Computed values

| Compound | Case | Method | Remark | Result |
|---|---|---|---|---|
| hydroxyl-covered (0001) face of alpha-Al2O3 bearing 15.3 bridged OH groups per square nanometre | surface O atom (bonded to H and 2 Al, and to Zr of the adsorbate; level with the adsorbate-free surface's top heavy atom) beside the adsorbed product of the step O-H* + O-Zr(NMe2)3* → (O)2Zr(NMe2)2* + HNMe2 (earlier: Zr(NMe2)4 binds at O-H and loses NMe2 as HNMe2), adsorption density 0.73 nm⁻² | r2SCAN+rVV10 | the product may have lower forms | interatomic distance between bonded O and H atoms 0.97 Å; distance from O to its nearest bonded Al neighbour 1.87 Å; longest O–Al bond length 2.00 Å; O(surface)-Zr(adsorbate) bond distance 2.34 Å |
| bare Co(0001) | O atom (bonded to H and C, and to Co of the surface) of intact adsorbed MeOH, coverage 1.19 per nm² | r2SCAN+rVV10 | - | interatomic distance between bonded O and H atoms 0.97 Å; interatomic distance between bonded O and C atoms 1.44 Å; O–Co(surf) bond length 2.13 Å; perpendicular height above the outermost heavy atom of the adsorbate-free substrate 2.3 Å |
| low-cristobalite SiO2 (101) facet terminated by single silanols at 4.9/nm² | surface O atom (bonded to H and Si, and to Hf of the adsorbate; level with the adsorbate-free surface's top heavy atom) beside the adsorbed product of the step O-Hf(NEtMe)3* + H → O-Hf(NEtMe)2(NMeCHMe)* + H2 (earlier: Hf(NEtMe)4 binds at O-H and loses NEtMe as HNEtMe), adsorption density 0.61 nm⁻² | r2SCAN+rVV10 | the product may have lower forms | interatomic distance between bonded O and H atoms 0.97 Å; interatomic distance between bonded O and Si atoms 1.65 Å; O(surface)-Hf(adsorbate) bond distance 2.53 Å |
| clean m-HfO2(001) | O atom (bonded to H and C, and to 2 Hf of the surface; donating an H bond to O) of intact adsorbed EtOH, adsorption density 0.95 nm⁻² | r2SCAN+rVV10 | the surface is metastable, as it has a lower form; at best metastable, as a reacted form is lower | interatomic distance between bonded O and H atoms 1.00 Å; interatomic distance between bonded O and C atoms 1.47 Å; minimum adsorbate–substrate bond length d(O–Hf) 2.32 Å; maximum O–Hf bond distance to the substrate 2.46 Å; r(H···O) as hydrogen-bond donor 1.74 Å; perpendicular height above the outermost heavy atom of the adsorbate-free substrate 0.7 Å |
| hydroxylated (0001) surface of wurtzite ZnO with 5.6 bridging OH groups per nm² | surface O atom (bonded to H and 2 Zn; accepting an H bond from O; 0.3 Å above the adsorbate-free surface's top heavy atom) beside reacted HBr (split into Br (on Zn) and H (on O)), adsorption density 0.92 nm⁻² | r2SCAN+rVV10 | the slab has an unscreened polarization field; other products may be lower | interatomic distance between bonded O and H atoms 0.96 Å; distance from O to its nearest bonded Zn neighbour 2.04 Å; longest O–Zn bond length 2.23 Å; H-to-acceptor distance in the hydrogen bond received from oxygen 1.61 Å |
| InGaZnO4 (amorphous, 6.9 surface OH per nm²) | O atom (bonded to H and C, and to Ga of the surface; donating an H bond to O) of intact adsorbed EtOH, adsorption density 0.86 nm⁻² | r2SCAN+rVV10 | one small patch, and a learned potential made the glass; the surface is metastable, as it has a lower form | interatomic distance between bonded O and H atoms 1.00 Å; interatomic distance between bonded O and C atoms 1.44 Å; O–Ga(surf) bond length 2.19 Å; r(H···O) as hydrogen-bond donor 1.64 Å; perpendicular height above the outermost heavy atom of the adsorbate-free substrate -1.1 Å |
| hydroxyl-covered monoclinic ZrO2(-111) with a bridging OH density of 4.5 × 10¹⁴ cm⁻² | surface O atom (bonded to H and Zr, and to Ru of the adsorbate; 0.4 Å above the adsorbate-free surface's top heavy atom) beside intact adsorbed RuO4, adsorption density 0.75 nm⁻² | r2SCAN+rVV10 | a bond of the surface opens | interatomic distance between bonded O and H atoms 0.96 Å; interatomic distance between bonded O and Zr atoms 2.10 Å; O(surface)-Ru(adsorbate) bond distance 2.24 Å |
| clean (010)-oriented NiSi surface (Pnma convention, b shorter than a and c) | O atom (in OH; bonded to H, and to Si of the surface; donating an H bond to O) of reacted EtCOOH (split into C3H5O (on Ni and Si) and OH (on Si)), adsorption density 0.89 nm⁻² | r2SCAN+rVV10 | the thin slab distorts; the surface is metastable, as it has a lower form; other products may be lower | interatomic distance between bonded O and H atoms 0.97 Å; O–Si(surf) bond length 1.65 Å; r(H···O) as hydrogen-bond donor 2.04 Å; perpendicular height above the outermost heavy atom of the adsorbate-free substrate 1.7 Å |